{"compound": "tetragonal NaTaS2O", "space_group": "P4/mmm, tetragonal", "method": "LDA", "remark": "doubtful: the cell and its end members may not have kept one structure", "mixing enthalpy with respect to Pm-3m NaTaO3 and Pm-3m NaTaS3 [meV/atom]": -33.09}
{"compound": "hexagonal MoRu", "space_group": "P-6m2, hexagonal", "method": "PET-OMAD-S (machine-learned potential)", "mean atomic volume [Å³ per atom]": 14}
{"compound": "tetragonal BiTaO4", "space_group": "I41/amd, tetragonal", "method": "SevenNet-0 (machine-learned potential)", "E_f [eV per atom]": -2.2}
{"compound": "tetragonal Ba2SrTi3O9", "space_group": "P4mm, tetragonal", "system": "Zr_Ti (site 2 of 3), on 1 of 6 sublattice sites", "method": "optB86b-vdW", "remark": "doubtful: it includes the strain energy of another functional's geometry", "ΔE_sub [eV]": -0.8}